First-principles data

Pd-Sn compound Pd₅Sn in R32 by PBEsol (remark: without LO-TO splitting) → highest zone-center phonon frequency 211 cm-1